Crystal & Space group & Functional & ΔH_f [eV/atom] \\
\hline
tetragonal MoLa2O6 & #121 & SCAN & -3.13 \\
monoclinic Pt2TiSc & #8 & r²SCAN & -1.16 \\
LaCu3O6 & R-3 & r²SCAN & -1.31 \\
monoclinic NbBiSrO5 & #14 & r²SCAN & -2.55 \\
monoclinic Rh2Mn2MgP4 & #14 & r²SCAN & -0.64 \\
monoclinic MoWBeZnN4 & #6 & r²SCAN & -0.66 \\
LaSc3Si3 & P21/c & r²SCAN & -0.80 \\
rhombohedral Al2Sb3F15 & #146 & r²SCAN & -2.97 \\